- LaScCu2 in P4/mmm, on the lattice of LaScZn2: GGA-PBEsol DOS near EF (about ±0.2 eV) 0.948 states/eV per atom, mean Fermi speed 3.618 10⁵ m/s, free-carrier plasma energy averaged over all directions 4.559 eV, intraband plasma energy for polarisation parallel to the basal plane 4.886 eV, Drude plasma energy ħω_p along the c axis 3.820 eV, directionally averaged resistivity–mean free path product 10.78 10⁻¹⁶ Ω m²
- MnSnN2 in I-42d: TASK (remark: not the ground state) DOS near EF (about ±0.2 eV) 0.019 states/eV per atom, highest spin magnetic moment among all atomic sites 4.495 μ_B